Simulation summary

Task: estimate the r2SCAN result for the (210) surface of Nb3GaSi (Cmmm).
Answer: surface energy 2.49 J/m²